W7Co6 [R-3m], +1.2% biaxial strain in the (10-10) plane | EAM (force field) | E_strain: 4.556 meV/atom | direction-averaged in-plane stress σip (positive for tension): 4.241 GPa
Cs2UO2Cl4 [C2/m], +0.75% biaxial strain in the (001) plane | PBEsol | E_strain: 0.208 meV/atom | direction-averaged in-plane stress σip (positive for tension): 0.160 GPa
ZnSiO3 [R32, #155], under biaxial strain of -0.5% in the (0001) plane | SevenNet-l3i5 (machine-learned potential) | E_strain: 0.644 meV/atom | direction-averaged in-plane stress σip (positive for tension): -2.255 GPa
ZrTi2Si2 [P4/mbm], -1% uniaxial strain along [001] | PET-OMat-S (machine-learned potential) | E_strain: 0.641 meV/atom | uniaxial stress (+ tensile, − compressive): -1.259 GPa
α-PbO2-type GeO2 [Pbcn], -3% biaxial strain in the (010) plane, other dimensions held | SevenNet-0 (machine-learned potential) | E_strain: 28.75 meV/atom | direction-averaged in-plane stress σip (positive for tension): -17.24 GPa
Cs2SeS2 [Cmc2_1, #36], -3% strain along the [001] axis, no transverse cell relaxation | SevenNet-0 (machine-learned potential) | E_strain: 1.613 meV/atom | uniaxial stress (+ tensile, − compressive): -0.471 GPa
Cr6IrRh [Pm-3, #200], under biaxial strain of -1% in the (001) plane | PET-OMat-S (machine-learned potential) | E_strain: 3.495 meV/atom | direction-averaged in-plane stress σip (positive for tension): -4.540 GPa
CdSn4Se5 [I4/m], +1.5% biaxial strain in the (001) plane | PET-OMAD-S (machine-learned potential) | E_strain: 4.839 meV/atom | direction-averaged in-plane stress σip (positive for tension): 1.964 GPa